- O₇V₂Zr (Pa-3, No. 205), bismuth dopant on a zirconium site (Bi(Zr)), 1 out of 4: PBEsol substitution energy E_sub 8.2 eV
- Ti3Ni2Si4 (C2/m), Ag substituting for Ni, 1 in 8: PET-OMat-S (machine-learned potential) substitution energy E_sub 2.3 eV
- A15 PdV₃, titanium dopant on a palladium site (Ti(Pd)), 1 out of 8: r2SCAN+SOC substitution energy E_sub 0.2 eV
- Al₃Cu (R-3m, No. 166), mercury dopant on an aluminum site (HgAl) (site 1 of 4), 1 out of 24: r2SCAN substitution energy E_sub 0.9 eV
- CdSe₄Zn₃ (Pmm2, No. 25), indium dopant on a zinc site (InZn) (site 2 of 2), 1 out of 12: r2SCAN+D3(BJ) substitution energy E_sub 1.5 eV
- Ca₂In₉La (P4/mmm, No. 123), zinc dopant on an indium site (ZnIn) (site 4 of 4), 1 out of 18: BEEF-vdW (remark: doubtful: it includes the strain energy of another functional's geometry) substitution energy E_sub 0.3 eV
- auricupride (AuCu₃), platinum dopant on a gold site (PtAu), 1 out of 8: PBEsol (remark: doubtful) substitution energy E_sub -0.6 eV
- Mg5Sc3 (Cmmm), Zr substituting for Sc (14-fold site), 1 in 12: PBEsol substitution energy E_sub 0.3 eV
- CdS₂Zn (Cm, No. 8), bismuth dopant on a cadmium site (BiCd) (site 1 of 2), 1 out of 8: HSE06 (remark: doubtful: it includes the strain energy of another functional's geometry) substitution energy E_sub 2.7 eV
- BrHIY (P-6m2, No. 187), lanthanum dopant on an yttrium site (LaY) (site 2 of 2), 1 out of 8: rev-vdW-DF2 substitution energy E_sub -0.1 eV
- As₃Se₄, antimony dopant on an arsenic site (SbAs) (site 1 of 2) in a sheet, 1 out of 12: SevenNet-l3i5 (machine-learned potential) substitution energy E_sub -0.2 eV
- Mg5Y3 (Cmmm), Zn substituting for Mg (site 3 of 3), 1 in 20: SevenNet-l3i5 (machine-learned potential) substitution energy E_sub -0.5 eV
- Lu₂S₂Te (Immm, No. 71), phosphorus dopant on a sulfur site (PS), 1 out of 10: r2SCAN substitution energy E_sub 3.2 eV
- Ge₃S₂SnTe₂ (Pm, No. 6), selenium dopant on a sulfur site (SeS) (5-fold site), 1 out of 8: HSE06 substitution energy E_sub -0.1 eV
- Ba5Sr2Ca5 (C2/m), K substituting for Sr, 1 in 6: PET-MAD-S 1.6 (machine-learned potential) substitution energy E_sub 0.5 eV
- Cu3Au-type Ni₃Pt, arsenic dopant on a platinum site (AsPt), 1 out of 8: r2SCAN (remark: doubtful) substitution energy E_sub -0.1 eV
- GaSi₃Sr₄ (Pmm2, No. 25), lead dopant on a gallium site (PbGa), 1 out of 4: vdW-DF3-opt1 (remark: doubtful: it includes the strain energy of another functional's geometry) substitution energy E_sub 0.1 eV
- Al₄HfZr (F-43m, No. 216), scandium dopant on a zirconium site (ScZr), 1 out of 4: r2SCAN substitution energy E_sub 0.2 eV
- Sr3ScFe2O9 (P-3m1), Ba substituting for Sr (site 2 of 2), 1 in 9: GAM (remark: doubtful: it includes the strain energy of another functional's geometry) substitution energy E_sub 0.2 eV
- CaNi₄O₈ (R-3m, No. 166), silicon dopant on a nickel site (SiNi) (site 2 of 2), 1 out of 8: PBEsol substitution energy E_sub -5.7 eV
- berndtite (S₂Sn) (P-3m1, No. 164), germanium dopant on a tin site (GeSn), 1 out of 9: PBEsol (remark: doubtful: it includes the strain energy of another functional's geometry) substitution energy E_sub 0.4 eV
- HfPtSi (Pnma, No. 62), iron dopant on a silicon site (FeSi), 1 out of 8: r2SCAN+rVV10 substitution energy E_sub 2.5 eV
- Cs₃H₅Mn (I4/mcm, No. 140), barium dopant on a cesium site (BaCs) (8-fold site), 1 out of 12: r2SCAN+rVV10 substitution energy E_sub -0.3 eV
- Cu₃Sr₅ (Fmmm, No. 69), manganese dopant on a copper site (MnCu) (8-fold site), 1 out of 12: WC (remark: doubtful: it includes the strain energy of another functional's geometry) substitution energy E_sub 1.4 eV
- AsGa₄P₃ (Pm, No. 6), aluminum dopant on a gallium site (AlGa) (site 1 of 4), 1 out of 16: SevenNet-0 (machine-learned potential) substitution energy E_sub -0.2 eV
- Rh₆Si₄Y (P-6m2, No. 187), platinum dopant on a rhodium site (PtRh) (4-fold site), 1 out of 18: r2SCAN substitution energy E_sub -0.1 eV
- SnSi6C4Ge3 (P1), In substituting for Si (site 1 of 6), 1 in 18: HSE06 substitution energy E_sub -1.2 eV
- Mo₃S₆Se₂V (Imm2, No. 44), tellurium dopant on a selenium site (Te(Se)), 1 out of 4: r2SCAN+D3(BJ)-ATM substitution energy E_sub 0.8 eV
- AgBaS₂ScSe (Cmcm, No. 63), cadmium dopant on a silver site (CdAg), 1 out of 6: HSE06 (remark: doubtful: it includes the strain energy of another functional's geometry) substitution energy E_sub 0.8 eV
- chalcopyrite CuInTe₂, zirconium dopant on a copper site (ZrCu), 1 out of 8: PBEsol (remark: doubtful) substitution energy E_sub 0.7 eV
- Ga3N2P (P3m1), In substituting for Ga (next to 1 N), 1 in 12: BEEF-vdW (remark: doubtful: it includes the strain energy of another functional's geometry) substitution energy E_sub 1.7 eV
- stibnite Sb2S3 (Pnma), Se substituting for S (2-fold site), 1 in 24: rVV10 substitution energy E_sub 0.3 eV